DFT results

formula & symmetry & method & smallest interatomic separation [Å] \\
\hline
Co$_2$Zr$_2$Sc$_3$ & C2/m & r²SCAN & 2.476 \\
GaBi$_3$O$_6$ & P2$_1$/c & PBEsol & 2.004 \\